Calculated properties

Within GAM, SiO2 (No. 14) is found to have a mean electronic relative permittivity of 2.094 and a long-wavelength refractive index (mean over directions) of 1.447. Measurements on SiO2 (amorphous) find an electronic permittivity of 2.25. Measurements on SiO2 (phase not stated) find a refractive index of 1.55 (mean index).
willemite-II Si3N4 was studied in DFT (LDA), where its mean electronic relative permittivity equals 4.702, its long-wavelength refractive index (mean over directions) equals 2.168 and its birefringence (extraordinary less ordinary index) equals 0.000. When Si3N4 (amorphous) is measured, the electronic permittivity is 4.2. When Si3N4 (phase not stated) is measured, the refractive index is 2.03 (at 589 nm).
Ba2ZrPbO6 (No. 123) was studied in DFT (PBEsol) (remark: doubtful), where its mean electronic relative permittivity equals 5.646 and its long-wavelength refractive index (mean over directions) equals 2.376.
LuScO3 (No. 161) was studied in DFT (PBEsol), where its mean electronic relative permittivity equals 4.602, its long-wavelength refractive index (mean over directions) equals 2.145 and its birefringence (extraordinary less ordinary index) equals -0.071.
Within DFT (PBEsol), NaLi2AcP2 (No. 164) (remark: doubtful) is found to have a mean electronic relative permittivity of 10.29 and a long-wavelength refractive index (mean over directions) of 3.208.
Within DFT (PBEsol), In3Al2P5 (No. 160) (remark: doubtful) is found to have a mean electronic relative permittivity of 9.835 and a long-wavelength refractive index (mean over directions) of 3.136.
Ba3As2S8 (No. 164) was studied in DFT (PBEsol) (remark: doubtful), where its mean electronic relative permittivity equals 6.095 and its long-wavelength refractive index (mean over directions) equals 2.469.
MgLi2PbS4 (No. 121) was studied in DFT (PBEsol) (remark: doubtful), where its mean electronic relative permittivity equals 5.649 and its long-wavelength refractive index (mean over directions) equals 2.377.
Within EV93, Ba2PBr (R-3m) is found to have a mean electronic relative permittivity of 4.916 and a long-wavelength refractive index (mean over directions) of 2.217.
Within DFT (PBEsol), SrNiSeO6 (No. 149) (remark: doubtful) is found to have a mean electronic relative permittivity of 5.997 and a long-wavelength refractive index (mean over directions) of 2.449.
NaAuTeSe2 (No. 15) was studied in DFT (PBEsol) (remark: doubtful), where its mean electronic relative permittivity equals 13.59 and its long-wavelength refractive index (mean over directions) equals 3.686.
Within DFT (PBEsol), Zn3STe2 (No. 44) (remark: doubtful) is found to have a mean electronic relative permittivity of 8.270 and a long-wavelength refractive index (mean over directions) of 2.876.